First-principles data

[r²SCAN+rVV10] polar orthorhombic (Pca21) HfO2 with Y on 6.25% of the cation sites and compensating vacancies on 1.56% of the O sites, (001) film at +3% biaxial strain, one quasi-random Hf30Y2O63 cell, lowest unconstrained path found for polarization reversal in 32 formula units (remark: not checked against measurements; the path passes a structure below both polar states; its saddle is one of uniform reversal): energy barrier for polarization reversal = 18.5 meV per formula unit
[PBEsol] wurtzite Zn0.67Mg0.33O with Zr on 4.17% of the cation sites and compensating vacancies on 4.17% of the cation sites, stress-free, one quasi-random Zn28Mg16Zr2O48 cell, uniform polarization reversal through the layered hexagonal structure (remark: not checked against measurements): energy barrier for polarization reversal = 24.1 meV per formula unit, energy of the switched state relative to the initial state, with the dopant sites unchanged = -2.0 meV per formula unit, c-axis spontaneous polarization, half the polarization change on switching = 66.5 μC/cm2
[r²SCAN+rVV10] wurtzite GaN alloyed with Zn and Mo at 25% and 8.33% of the cation sites, respectively, zero external stress, single Ga32Zn12Mo4N48 SQS cell, concerted ferroelectric switching via layered hexagonal geometry (remark: not checked against measurements; an electronic state is unsure; a structure has almost no gap, so the k-mesh may be too coarse; a structure wasn't relaxed in its final electronic state): energy barrier for polarization reversal = 327.9 meV per formula unit, energy of the switched state relative to the initial state, with the dopant sites unchanged = 16.2 meV per formula unit
[r2SCAN] Lu-doped polar orthorhombic HfO2 (Pca2₁) with Lu on 6.25% of cation sites and charge-compensating vacancies on 1.56% of O sites, (111) film biaxially strained by +2%, one Hf30Lu2O63 SQS, P reversal in 32 f.u., lowest path found, path unconstrained (remark: not checked against measurements; the path passes a structure below both polar states): energy barrier for polarization reversal = 26.7 meV per formula unit
[LDA] polar orthorhombic (Pca21) ZrO2 with Ti on 12.5% of the cation sites, (001) film biaxially strained by 0%, one Zr28Ti4O64 SQS, P reversal in 32 f.u., lowest path found, path unconstrained (remark: not checked against measurements): energy barrier for polarization reversal = 22.5 meV per formula unit
[PBEsol] polar Pca2₁ phase of ZrO2 with 3.12 cat.% Sr and 3.12 cat.% Mo, no applied stress, one quasirandom Zr30SrMoO64 supercell, single-domain homogeneous reversal, Pbcm-mediated, O crossing from one side of the cation planes to the other (remark: not checked against measurements): energy barrier for polarization reversal = 126.7 meV per formula unit, energy of the switched state relative to the initial state, with the dopant sites unchanged = 0.8 meV per formula unit, c-axis spontaneous polarization, half the polarization change on switching = 67.4 μC/cm2
[r2SCAN] polar o-HfO2 co-doped with cation-site Sc (6.25%) and anion-site H (3.12%), cell relaxed to zero stress, single Hf30Sc2O62H2 SQS, lowest-energy polarization inversion path found with no imposed uniformity, 32 f.u. (remark: not checked against measurements): energy barrier for polarization reversal = 54.1 meV per formula unit
[PBEsol] polar orthorhombic (Pca21) Hf0.25Zr0.75O2 with Si on 3.12% of the cation sites, no applied stress, Zr24Hf7SiO64 quasirandom supercell (one configuration), homogeneous reversal via polar-spacer layer interchange (remark: not checked against measurements; another path to the same state is lower): energy barrier for polarization reversal = 77.3 meV per formula unit